Compound; Case; Theory; Remark; Quadrupole coupling C_Q of ¹¹⁵In [MHz]; Field-gradient asymmetry η
low-density amorphous InGaZnO4 (4.75 g/cm³); "In atom (bonded to 5 O; 3.57 Å from the defect) at interstitial H (charge -1; as H on metal; nearest metals Ga at 1.7 Å, In at 2.0 Å, In at 2.4 Å, In at 3.2 Å and Ga at 3.4 Å)"; r²SCAN; "such values missed their lab check, which had only other elements; a learned potential made the glass; usually not the lowest form at this charge"; 138; 0.07